First-principles data

Within HSE06+D3(BJ), C6H8N3S5Re (P-1) is found to have an electron effective mass of 2.94 electron masses.